First-principles data

formula  symmetry  case  functional  remark  result
Hf2Sc3Sb3  P63/mcm  -  DFT (r2SCAN)  -  lattice constant a 8.467 Å; lattice constant c 5.791 Å
RbCl3  P-1  Br substituting for Cl (site 2 of 3), 1 in 18  hybrid DFT (HSE06)  doubtful: two programs disagree under PBEsol  lattice constant a 6.255 Å; lattice constant b 7.256 Å; lattice constant c 8.692 Å; change in volume per atom 1.925 %